Simulation summary

rev-vdW-DF2 predicts that the C54-TiSi₂(111) slab with one Sb atom substituted at the Ti site 1.8 Å below its Si-terminated surface (axis convention a < b < c, Sb relaxes away from the substitutional site) (remark: the clean surface is partly reconstructed) has a height of Sb relative to the top atomic plane of the clean surface of 0.58 Å, an off-site displacement of Sb of 2.34 Å, a shortest d(Sb–Si) of 2.76 Å, a shortest d(Sb–Ti) of 3.25 Å, a partial charge on Sb from Bader analysis of 0.05 e and a maximum displacement of the host atoms of 0.46 Å.